Crystal  Symmetry  Theory  E_form [eV/atom]
ZrAs2O7  P2_12_12_1, #19  r2SCAN meta-GGA  -2.02
KNaCa2H6  Pmc21  r2SCAN meta-GGA  -0.45
SnLiP3O9  P-1, #2  r2SCAN meta-GGA  -2.23
Sn2NiSr  Cmcm, #63  DFT (PBE)  -0.48